DFT results

Within r2SCAN, GaV5Ge2 (#15) is found to have a density of states within about 0.4 eV of the Fermi level of 0.768 states/eV per atom.
Within PBEsol, Pb incorporated on the Ru sublattice (PbRu) in B2 RuTi (#221) (substituted fraction x = 1/16) is found to have a density of states within about 0.4 eV of the Fermi level of 0.432 states/eV per atom.